First-principles data

Task: estimate the r2SCAN+rVV10 result for a free-standing (100) film of 6 cation layers cut from polar orthorhombic (Pca21) Hf0.5Zr0.5O2 (polar axis c, Hf and Zr in alternate planes, 1×2 cell, bare, doped with 2 Nd for Hf and 1 O vacancy per 51 Å² cell, dopants in the middle layers) (remark: not checked against measurements; the doped film is only metastable).
Answer: solution energy (taking up hexagonal Nd2O3 and giving off monoclinic HfO2) 0.740 eV per Nd

Q: What does one-shot HSE06 on r2SCAN+rVV10 orbitals and geometries give for a freestanding ZrO2 membrane with (-111) faces and 6 cation layers, derived from the monoclinic P21/c polymorph (Zr-site Nd doping at mid-thickness, 2 Nd and 1 vacant O site per 44 Å² of film, uncapped) (remark: not checked against measurements)?
A: The solution energy (taking up hexagonal Nd2O3 and giving off monoclinic ZrO2) is 0.682 eV per Nd.